Calculated properties

## Ta2W4Mo (Cm), (010) surface, 4.5 Å film
DFT (PBEsol) results
surface energy: 3.26 J/m2

## MgCd2Te3 (Cmc21)
hybrid DFT (HSE06) results
calculated band gap: 2.08 eV

## ordered CuIn0.5Ga0.5SeTe (C2)
hybrid DFT (HSE06) results
calculated band gap: 1.01 eV

## In3Ga3STe5 (Cm), 2D sheet, 1 layer
rVV10 results
calculated band gap: 1.06 eV

## ordered Mg0.5Hg0.5Se0.75S0.25 (Pm)
PET-OMAD-S (machine-learned potential) results
shear modulus (Hill average): 13.31 GPa
Young's modulus (Hill average): 36.61 GPa
highest zone-centre vibration of the computed cell: 328.5 cm⁻¹
energy of mixing from MgHgSe2 and MgHgS2 in the Pmn21 structure: 15.31 meV/atom
Poisson's ratio (Hill average): 0.375
longitudinal speed of sound in a polycrystal: 3.442 km/s

## scheelite-type lutetium orthovanadate, germanium at the oxygen position, 1 in 16
PBEsol+U results
remark: doubtful: differences from other cells or methods may come from unequal k-meshes, smearings or other settings
largest spin moment on one atom: 1.827 μB

## Ti4IrCu, (110)-cut slab, about 8 Å thick, with Li for the outermost Cu
HISS results
remark: doubtful
work function: 3.71 eV

## ordered In0.5Ga0.5P (P-4m2), silicon at the phosphorus position (next to 4 In), 1 in 12
WC results
calculated widest gap near the Fermi level: 0.813 eV
calculated gap between filled and empty levels: 0.000 eV
measured: undoped In0.5Ga0.5P (alloy, F-43m): band gap = 1.9 eV (298 K, direct, random alloy (disordered Ga/In))